Computed values

the RPA on the spins' coupling (on r²SCAN+U's orbitals) gives α-chromium(IV) fluoride (space group P42/mnm) a lead of parallel spins by the RPA of -14 meV per magnetic atom.
DFT (r2SCAN) predicts that Mn2FeB6 (space group P63/mmc) has a bulk modulus of 274 GPa.